harmonic transition-state theory on rev-vdW-DF2 predicts that dissociation of H from adsorbed SiH$_{3}$OC(CH$_{3}$)(CHC(CH$_{3}$)(O)), leaving SiH$_{2}$OC(CH$_{3}$)(CHC(CH$_{3}$)(O))* with H* also adsorbed, at Rh(100) (remark: this method missed its lab check on barriers; it probably has a faster way to split; no saddle, as the path falls straight to the products; a reactant or product has no intact minimum; further bonds break past the saddle) has a log10 of the reverse rate coefficient in s⁻¹ per surface site at 300 °C, for unit coverages of the reacting species of -9.2.

ωB97M-V//r²SCAN+rVV10 predicts that the ligand transfer F* + B(OCH3)3 → OCH3* + BF(OCH3)2, which hands OCH3 to a top La atom (originally bonded to 9 F) on LaF3(0001) (1.33 nm² cell) (remark: not checked against measurements) has an adsorption energy of the reactant in the initial state, negative when bound of -1.28 eV and an energy of the adsorbed product state with respect to the separated reactants of -0.81 eV.

DFT (r2SCAN) predicts that an In atom (bonded to 6 O at 2.11 to 2.29 Å) in amorphous In-Zn oxide (In:Zn = 1:1) (defect-free, quenched sample 6) (remark: such values missed their lab check, which had only other elements; a learned potential made the glass) has a ¹¹⁵In quadrupolar coupling constant C_Q of 96 MHz and an asymmetry η$_{Q}$ of the quadrupole coupling tensor of 0.38.

r²SCAN+rVV10 gives B3-type Zn$_{0.67}$Mg$_{0.33}$O with Ca at 16.7% cation-site occupancy (zero pressure, one Zn$_{24}$Mg$_{16}$Ca$_{8}$O$_{48}$ SQS) (remark: not checked against measurements) a lattice parameter a of 4.641 Å.

r²SCAN+rVV10 with HSE06 band edges predicts that the Co interstitial in ordered GeSe$_{0.75}$S$_{0.25}$ (space group P-1) (ordered alloy, at the chemical-potential limit that minimizes the defect formation energy, μ_Co = -0.9 eV referenced to the element) (remark: a lower state may be missing; not checked against measurements) has a charge-state +3 formation energy (E$_{F}$ at the VB maximum) of 1.24 eV, a charge-state +2 formation energy (E$_{F}$ at the VB maximum) of 1.00 eV, a charge-state +1 formation energy (E$_{F}$ at the VB maximum) of 1.18 eV, a charge-state 0 formation energy (E$_{F}$ at the VB maximum) of 1.92 eV, a charge-state -1 formation energy (E$_{F}$ at the VB maximum) of 2.73 eV and a midgap formation energy of 1.91 eV.

HISS predicts that the Pt-F pair (Pt$_{\mathrm{Si}}$–F$_{\mathrm{i}}$) in Si (total magnetic moment 1 μB for q = 0 and 0 μB for q = -1, metastable configuration at q = -1) (remark: such values missed their lab check) has a full width at half maximum of the emission band at 0 K for hole capture at charge -1 of 0.13 eV.

optB88-vdW//rev-vdW-DF2 gives the surface step Al(CH$_{3}$)$_{3}$I* + Cu* → Al(CH$_{3}$)$_{2}$I* + Cu(CH$_{3}$)* on the Al/Cu-terminated (001) surface of η2-CuAl, indexed with axes b < c < a (remark: the same calculation in rev-vdW-DF2 missed its lab check; the barrier may be too low, as DFT didn't follow the whole path) an E$_{TS}$ − E$_{IS}$, with the reactants adsorbed separately as the initial state of 0.49 eV.

HSE06//r²SCAN+rVV10 predicts that the reaction I(g) → I(surface) on initially bare InP(110), after adsorbing 12.2 I per nm² (1.47 nm² cell) (remark: r2SCAN+rVV10 missed its lab check on metals; a lower structure may exist; a rebuilt layer, which a real surface needn't reach) has a cumulative average reaction energy up to this coverage, starting from zero of -1.69 eV.